DFT results

bare monoclinic HfO2(-111), band of the skeletal bend at N bonded to two C and Hf (mixed with the skeletal bend at Hf bonded to N and six O; the lower in wavenumber of 2 such; one mode per cell) at the reacting site after the step SiMe2(NMe2)2 → SiMe2(NMe2)* + NMe2*, 1.3 nm² cell by PBEsol (remark: such values missed their lab check in r2SCAN+rVV10; the product may have lower forms; less sure, as it couples to atoms that were held) → band position (harmonic approximation) 335 cm^-1
decomposition of surface-bound CH₃CH₂I to surface-bound C₂H₅ and I on Ru(0001) with 2.9 coadsorbed CH₂CHCH₂ per nm², slab area 1.02 × 10⁻¹⁴ cm² per cell by harmonic transition-state theory on RPBE//rev-vdW-DF2 (remark: the program warned about an electronic state; the reactant is unbound in this method, so this means little) → log10 of the forward rate coefficient in s⁻¹ at 200 °C 10.0, log10 of the forward rate coefficient in s⁻¹ at 300 °C 10.6, log10 of the forward rate coefficient in s⁻¹ at 400 °C 11.0
low-density a-InGaZnO₄ (ρ = 5.24 g/cm³), Zn atom (with a share of the trapped electrons; neighbours O at 2.05, 2.05 and 2.08 Å; nearest metal Ga at 2.59 Å; 1.52 Å from the defect) at an O vacancy with one H 2.4 Å away (charge -1; as H on metal; the missing O was bonded to 1 Ga and 2 Zn; the metals nearest to the vacant site are Zn at 1.5 Å, Ga at 1.6 Å, Zn at 1.6 Å, Zn at 3.5 Å and Ga at 3.6 Å) by r2SCAN (remark: a learned potential made the glass; metals trap two of the electrons, and in HSE06 such forms are almost never as stable as charge +1) → defect-induced increase in the s-electron population of the atom's sphere 0.05
Al substituting for Si at the coincidence interface of tetragonal MoSi2(110) with Ru(0001), one solute atom per 1.24 nm², matched at 7:19 surface cells, rotated by 4.2°, Ru strained by 1.6% and 1.3% by RPBE (remark: the same calculation in r2SCAN missed its lab check; an idealized interface, with no sites tried inside the Ru; the conductor would break within itself first) → solute-induced change in the work of separation per solute atom in the Rice-Wang model, solute on the Ru side after fracture (negative = embrittling) 0.56 eV
La:ZrO₂ in the antipolar Pbca phase, 12.5 cation% La, with compensating V_O on 3.12% of O sites, polar-phase (111) in-plane lattice, ε∥ = 0%, this phase in its lowest-energy epitaxial orientation, single quasirandom Zr₂₈La₄O₆₂ supercell by r2SCAN+rVV10 (remark: not checked against measurements; the polar phase is strongly distorted) → energy relative to the polar o-phase (Pca2_1) film 0.5 meV per formula unit
single H substituting for one O in amorphous In–Zn oxide of composition In:Zn = 1:5 by r2SCAN (remark: a learned potential made the glass; not checked against measurements; leaves out levels buried in the valence band; some of its traps are shallow in r2SCAN, and may ionise in a larger cell) → standard deviation over sites of the occupied Kohn-Sham defect level, charge -1 0.30 eV
amorphous Na2Si2O5, one triplet O2 molecule, at one cell's lowest site, centred 2.37 Å from the nearest atom of the undisturbed glass, closest contact O to Na 2.58 Å by r2SCAN+rVV10 (remark: not checked against measurements; a learned potential made the glass; bonds of the glass change; the search can miss sites where the gas takes an electron or reacts) → solution energy (relative to the free gas, negative if bound) -0.13 eV, zero-point energy correction to the solution energy 0.03 eV
H interstitial in amorphous Sn-Zn-O (Sn:Zn = 2:1), site mean by HISS (remark: a learned potential made the glass; not checked against measurements; some of its traps are shallow in r2SCAN, and may ionise in a larger cell) → reaction energy ΔE for converting the hydride to OH beside two trapped electrons in the -1 charge state -0.86 eV
zinc-blende ZnS (space group F-43m), interstitial Ru by DD-RSH-CAM (remark: a lower state may be missing; this method missed its lab check on levels) → luminescence band width at 300 K for capture of an electron by the defect with charge +2 0.45 eV
C diffusion along the coincidence interface of Rh(111) with N-terminated wurtzite AlN(000-1), 4:3 heterointerface supercell, azimuthal angle 30°, misfit strain of -0.1% and -0.1% accommodated in AlN by RPBE (remark: the same calculation in r2SCAN missed its lab check; an idealized interface) → segregation energy from the Rh lattice interior, most stable bulk site as reference (negative = stable segregation) -0.40 eV
CHC on N-precovered Ir(111) (3.9 N/nm²), slab area 1.03 × 10⁻¹⁴ cm² per cell by r2SCAN+rVV10//rev-vdW-DF2 (remark: the same calculation in rev-vdW-DF2 missed its lab check on clean surfaces) → E_form using CH₄ gas and H₂ gas as references 3.19 eV, weakening of adsorption relative to the clean surface (positive if weaker) 0.58 eV
a-Hf₂Si₂O₅N₂, reaction Si-O + NH3 → Si-NH2 + H-O of one molecule with one Si-O bond, encounter complex before reaction at one bond taken as typical, 1.59 Å long, attacked Si 4-fold coordinated by O, leaving O attached to 1 Si and 1 Hf at 129° from the bond by r2SCAN+rVV10 (remark: a learned potential made the glass; other bonds change too) → leaving-group distance d(Si–O_lg) at the attacked Si 1.60 Å, d(Si–N) between the attacked atom and the N from the molecule 2.97 Å, distance between the attacking molecule's nitrogen and the transferring hydrogen 1.01 Å, distance between the leaving-group oxygen and the transferring hydrogen 2.53 Å